DFT results

Task: estimate the PBEsol result for Al2PBi (R3m) (on the lattice of Al2PSb).
Answer: mean distance to the nearest neighbour 2.439 Å and mean distance from the Bi site to its 4 nearest neighbours 2.633 Å